trigonal Pb2GeSSe5 (P3m1, no. 156) by r2SCAN+rVV10 => volume 23.8 Å³ per atom
FeRu3Ga12 (Amm2) by r2SCAN+rVV10 => hole mass (harmonic mean over directions) 0.413 m_e, energy of mixing from FeGa3 and RuGa3 in the P42/mnm structure 4.575 meV/atom
tetragonal LaNi4Zn2 (I4/mmm, no. 139) by PET-OMat-S (machine-learned potential) => shear modulus (Hill average) 39.35 GPa, Young's modulus (Hill average) 105.6 GPa, elastic constant C11 171.7 GPa, elastic constant C12 93.11 GPa, elastic constant C13 76.24 GPa, elastic constant C33 167.8 GPa
trigonal LaPtSbO6 (P312, no. 149), (0001) biaxial strain, ε = -1.6% by r2SCAN+D3(BJ)-ATM => mean electronic relative permittivity 4.470, long-wavelength refractive index (mean over directions) 2.114, birefringence (extraordinary less ordinary index) -0.172